## TaVN (P3m1), neutral V vacancy, 27-atom cell
PBEsol+DMFT results
maximum PM-phase persistent d-shell moment: 0.221 μB
maximum instantaneous local moment of a d shell: 1.823 μB

## MnTe2 (Cmcm), neutral Mn-on-Te antisite, 24-atom cell
PBEsol+DMFT results
maximum PM-phase persistent d-shell moment: 3.919 μB
maximum instantaneous local moment of a d shell: 4.005 μB